Simulation summary

near-interfacial V_O defect with one F atom added, a-ZrO2 on a-Al2O3, depth in a-Al2O3 = 0.1 Å, relative to interface 1; TASK (remark: one site in one model; one charge is only metastable; the glass itself may hold the carrier; involves a charge at which the stack's own anions bond to each other; the same calculation in HSE06 missed its lab check); (+3/+2) charge transition level above the VBM of amorphous ZrO2: -0.77 eV